Calculated properties

| formula | case | method | remark | orders of magnitude by which uptake on Ru(0001) is faster than on SiO₂ at 250 °C | orders of magnitude by which uptake on Ru(0001) is faster than on SiO₂ at 350 °C |
|---|---|---|---|---|---|
| clean Ru(0001) compared with amorphous SiO₂ with an OH density of 4.1 nm⁻² | initial uptake of bis(ethylcyclopentadienyl)ruthenium after the inhibitor benzotriazole (100 Pa; a layer with a one-molecule gap in each cell wherever it stays), precursor supplied at 10 Pa | transition-state theory on rev-vdW-DF2//r2SCAN+rVV10 (no better than guessing on published processes) | this method missed its lab check on sticking probabilities; first steps on ideal surfaces, not a film's selectivity; one patch of a glass that a learned potential made; the slab has a lower form; this approach missed its lab check on selectivity; uptake on Ru(0001) may be too high; uptake on SiO2 may be too low | 17.3 | 14.9 |